Calculated properties

NH2- and NH-covered beta-phase Si3N4(0001) (6.0 and 6.0 per nm², respectively), N atom (in CH5InN; bonded to 2 H and In; accepting 2 H bonds from N) of the adsorbed product of the step N-InMe2* + NH3 → N-InMe(NH2)* + CH4 (earlier: InMe3 binds at N-H and loses Me as CH4), coverage 0.67 per nm²
functional: r2SCAN on r2SCAN+rVV10 geometries
remark: the product may have lower forms
net Bader charge of the nitrogen atom in the ground state: -1.32 e
Bader charge on core-ionised N, counting the hole's positive charge: -1.20 e
Bader electrons gained by the adsorbate upon core-hole creation (overestimates the charge transfer): 0.22

sinoite (Si2N2O), substitutional fluorine impurity at the oxygen site next to a vacancy on the oxygen sublattice (FO–VO), charge +1, atom: N with 3 Si at 1.68 to 1.75 Å, 2.7 Å from the defect
functional: DFT-r2SCAN
net Bader charge on N in the ground state: -2.30 e
Bader charge difference Δq of N (defective minus pristine crystal): 0.01 e

pristine TiN (100) facet, surface N atom (bonded to 5 Ti, and to Zr of the adsorbate; 0.1 Å above the adsorbate-free surface's top heavy atom) beside intact adsorbed Zr(NMe2)4, coverage 0.86 per nm²
functional: r2SCAN on r2SCAN+rVV10 geometries
net Bader charge of the nitrogen atom in the ground state: -1.86 e
Bader charge on core-ionised N, counting the hole's positive charge: -1.54 e

bare monoclinic-phase HfO2 (001) substrate, N atom (bonded to 2 C, and to Hf of the surface) of intact adsorbed pyridine, coverage 0.95 per nm²
functional: r2SCAN on r2SCAN+rVV10 geometries
remark: the surface is metastable, as it has a lower form; a bond of the surface opens
net Bader charge of the nitrogen atom in the ground state: -1.41 e
Bader charge on core-ionised N, counting the hole's positive charge: -1.24 e
Bader electrons gained by the adsorbate upon core-hole creation (overestimates the charge transfer): 0.20

Mo(110), with half a layer of O in threefold hollows (2×1), N atom (bonded to 2 C and Hf; one of 2 alike) of intact adsorbed Hf(NMe2)4, coverage 0.89 per nm²
functional: r2SCAN on r2SCAN+rVV10 geometries
remark: partly dissociated, with a bond stretched by over 18%; at best metastable, as a reacted form is lower; the hole is probably overscreened in this small cell
Bader charge on core-ionised N, counting the hole's positive charge: -1.19 e
Bader electrons gained by the adsorbate upon core-hole creation (overestimates the charge transfer): 0.45

amorphous HfO2 sandwiched between TaN(001) electrodes with 4.8 additional O atoms/nm², N atom (bonded to 6 Ta at 2.17 to 2.30 Å; 3.1 Å from the defect's centre; 2.2 Å into the electrode from the electrode's outer plane) at an N vacancy (4.4 Å into the electrode from the electrode's outer plane) in a stack
functional: DFT-r2SCAN
remark: one small model of the interface; the stack has a lower, rebuilt form
ground-state net Bader charge on the nitrogen atom: -1.83 e

hexagonal GaN, substitutional magnesium impurity at the gallium site next to fluorine in an interstitial position (Mg_{Ga}–F_{i}), charge -2, atom: N with 3 Ga at 1.87 to 1.94 Å and 1 Mg at 2.11 Å, 2.1 Å from the defect
functional: DFT-r2SCAN
net Bader charge on N in the ground state: -1.71 e
Bader charge difference Δq of N (defective minus pristine crystal): -0.10 e

CoSi2(111) without adsorbates, its outer trilayer consisting of one Co plane between two Si planes, N atom (bonded to N and O) of intact adsorbed N2O, coverage 0.91 per nm²
functional: r2SCAN on r2SCAN+rVV10 geometries
remark: at best metastable, as a reacted form is lower
net Bader charge of the nitrogen atom in the ground state: 0.23 e
Bader charge on core-ionised N, counting the hole's positive charge: -0.24 e
Bader electrons gained by the adsorbate upon core-hole creation (overestimates the charge transfer): 0.99

SiO2 (amorphous, dried, strained and exposed Si, free OH: 1.4/nm²), N atom (in C2H6N; bonded to 2 C, and to Si of the surface) of reacted ZrCp(NMe2)3 (split into C9H17N2Zr (on O) and C2H6N (on Si)), coverage 0.69 per nm²
functional: r2SCAN on r2SCAN+rVV10 geometries
remark: one small patch, and a learned potential made the glass; the surface is metastable, as it has a lower form; other products may be lower
net Bader charge of the nitrogen atom in the ground state: -1.58 e
Bader charge on core-ionised N, counting the hole's positive charge: -1.33 e
Bader electrons gained by the adsorbate upon core-hole creation (overestimates the charge transfer): 0.16

4H-SiC(0001) slab with one H atom bonded to each top-layer Si atom, N atom (in N2, which has no bond to the surface; bonded to N; accepting an H bond from O; one of 2 alike) of reacted N2O (split into N2 (with no bond to the surface) and OH (with H from the slab, on Si)), coverage 1.02 per nm²
functional: r2SCAN on r2SCAN+rVV10 geometries
remark: other products may be lower
net Bader charge of the nitrogen atom in the ground state: -0.19 e

β-Ga2O3, substitutional nitrogen impurity at the oxygen site (NO), charge +1, on the O site with 3 Ga at 1.84 to 1.94 Å, atom: N with 1 O at 1.56 Å and 3 Ga at 1.96 to 2.04 Å, part of the defect
functional: DFT-r2SCAN
net Bader charge on N in the ground state: -0.88 e

H_fcc/Ru(0001) at θ_H = 1, N atom (in NH3; bonded to 3 H, and to Ru of the surface) of reacted NH2 (turned into NH3 (with H from the slab, on Ru)), coverage 0.99 per nm²
functional: r2SCAN on r2SCAN+rVV10 geometries
remark: other products may be lower
net Bader charge of the nitrogen atom in the ground state: -1.21 e
Bader charge on core-ionised N, counting the hole's positive charge: -1.32 e
Bader electrons gained by the adsorbate upon core-hole creation (overestimates the charge transfer): 0.43

hydroxyl-covered anatase TiO2(001) with a terminal OH density of 4.7 × 10¹⁴ cm⁻², N atom (in C6H19N2Si, which has no bond to the surface; bonded to H, 2 C and Si; donating an H bond to O) of reacted SiMe2(NMe2)2 (turned into C6H19N2Si (with H from the slab, with no bond to the surface)), coverage 0.78 per nm²
functional: r2SCAN on r2SCAN+rVV10 geometries
remark: the real surface's full reconstruction is left out; other products may be lower
net Bader charge of the nitrogen atom in the ground state: -1.45 e
Bader charge on core-ionised N, counting the hole's positive charge: -1.33 e
Bader electrons gained by the adsorbate upon core-hole creation (overestimates the charge transfer): 0.11

H–Si(100)(2×1) with one Si–H bond per dimer atom, N atom (in C4H13N2Si; bonded to 2 C and Si; one of 2 alike) of the adsorbed product of the step Si-H* + SiH(NMe2)3 → Si-SiH(NMe2)2* + HNMe2, coverage 0.85 per nm²
functional: r2SCAN on r2SCAN+rVV10 geometries
remark: the product may have lower forms
net Bader charge of the nitrogen atom in the ground state: -1.56 e
Bader charge on core-ionised N, counting the hole's positive charge: -1.35 e
Bader electrons gained by the adsorbate upon core-hole creation (overestimates the charge transfer): 0.52

one nitrogen atom introduced into the amorphous MoN structure, in one cell, at the most stable site, with nearby atoms Mo 1.99, Mo 2.12, Mo 2.18, Mo 2.21, Mo 2.26 Å away
functional: DFT-r2SCAN
remark: a learned potential made the glass
q_Bader(N): -1.39 e
approximate partial molar volume of nitrogen (per atom): 1.5 Å3
largest single-atom displacement in the host matrix (species: Mo): 0.29 Å

hydroxylated (0001) surface of α-Al2O3 with a bridging OH density of 15.3 nm⁻², N atom (in C10H24MoN3; bonded to C and Mo; accepting an H bond from O; one of 2 alike) of the adsorbed product of the step O-H* + Mo(NtBu)2(NMe2)2 → O-Mo(NtBu)2(NMe2)* + HNMe2, coverage 0.73 per nm²
functional: r2SCAN on r2SCAN+rVV10 geometries
remark: the product may have lower forms
net Bader charge of the nitrogen atom in the ground state: -1.16 e
Bader charge on core-ionised N, counting the hole's positive charge: -1.09 e
Bader electrons gained by the adsorbate upon core-hole creation (overestimates the charge transfer): 0.22
difference between the highest and lowest initial-state N 1s shifts of like atoms: 0.11 eV

clean W(110), N atom (bonded to 2 C, and to W of the surface) of intact adsorbed 1,2,4-triazole, coverage 0.88 per nm²
functional: r2SCAN on r2SCAN+rVV10 geometries
net Bader charge of the nitrogen atom in the ground state: -1.21 e
Bader charge on core-ionised N, counting the hole's positive charge: -1.20 e
Bader electrons gained by the adsorbate upon core-hole creation (overestimates the charge transfer): 0.82

bare C54-TiSi2(001), N atom (in C2H6NSn; bonded to 2 C and Sn) of reacted Sn(NMe2)4 (split into C2H6NSn (on Si and Ti), 2 × C2H6N (on Ti) and C2H6N (on Si)), coverage 0.64 per nm²
functional: r2SCAN on r2SCAN+rVV10 geometries
remark: the thin slab distorts; the surface is metastable, as it has a lower form; other products may be lower
net Bader charge of the nitrogen atom in the ground state: -1.26 e
Bader charge on core-ionised N, counting the hole's positive charge: -1.18 e
Bader electrons gained by the adsorbate upon core-hole creation (overestimates the charge transfer): 0.62

an extra N atom in amorphous WSi2, in one cell, at the highest saddle of the easiest endless path, with nearby atoms Si 1.79, Si 1.83, W 2.13, W 2.16 Å away
functional: DFT-r2SCAN
remark: a learned potential made the glass
q_Bader(N): -1.98 e
approximate partial molar volume of nitrogen (per atom): 6.5 Å3
largest single-atom displacement in the host matrix (species: Si): 0.82 Å

clean amorphous InGaZnO4 surface, N atom (bonded to 2 C and Ti, and to Zn of the surface) of intact adsorbed Ti(NMe2)4, coverage 0.86 per nm²
functional: r2SCAN on r2SCAN+rVV10 geometries
remark: one small patch, and a learned potential made the glass; at best metastable, as a reacted form is lower
net Bader charge of the nitrogen atom in the ground state: -1.24 e
Bader charge on core-ionised N, counting the hole's positive charge: -1.20 e
Bader electrons gained by the adsorbate upon core-hole creation (overestimates the charge transfer): 0.23

pristine AlN (10-10) facet, surface N atom (bonded to 4 Al; 0.1 Å below the adsorbate-free surface's top heavy atom) beside reacted SF6 (split into F3S (on N) and 3 × F (on Al)), coverage 1.08 per nm²
functional: r2SCAN on r2SCAN+rVV10 geometries
remark: other products may be lower
net Bader charge of the nitrogen atom in the ground state: -2.39 e
Bader charge on core-ionised N, counting the hole's positive charge: -1.75 e

gaseous tert-butylamine (tBuNH2), N atom (bonded to 2 H and C), isolated molecule
functional: r2SCAN on r2SCAN+rVV10 geometries
net Bader charge of the nitrogen atom in the ground state: -1.12 e
Bader charge on core-ionised N, counting the hole's positive charge: -1.16 e

gaseous tris(dimethylamido)indium (In(NMe2)3), N atom (bonded to 2 C and In; one of 3 alike), isolated molecule
functional: r2SCAN on r2SCAN+rVV10 geometries
net Bader charge of the nitrogen atom in the ground state: -1.25 e
Bader charge on core-ionised N, counting the hole's positive charge: -1.18 e

clean Rh(111), N atom (in H3NSi3; bonded to 3 Si, and to Rh of the surface) of reacted trisilylamine (split into H3NSi3 (on Rh) and 6 × H (on Rh)), coverage 1.01 per nm²
functional: r2SCAN on r2SCAN+rVV10 geometries
remark: other products may be lower
net Bader charge of the nitrogen atom in the ground state: -2.09 e
Bader charge on core-ionised N, counting the hole's positive charge: -1.71 e
Bader electrons gained by the adsorbate upon core-hole creation (overestimates the charge transfer): 1.09